Computed values

Calculations on RuAuBi2O6 in R3 with GGA-PBEsol yield a volume per atom of 14.0 Å^3/atom.